DFT results

HSE06 hybrid DFT run on orthorhombic ordered Ba0.25Sr0.75S0.25Se0.75 in Pmmm (remark: doubtful: it includes the strain energy of another functional's geometry) finished: energy of mixing from Ba4SSe3 and Sr4SSe3 in the Pmmm structure = 15.50 meV/atom